First-principles data

1. trigonal C2 Si1 V1 (P3m1), Bi substituting for vanadium (site 2 of 2), 25% Bi: r²SCAN density of electronic states g(E) within roughly 0.4 eV on either side of the Fermi level 0.240 states/eV per atom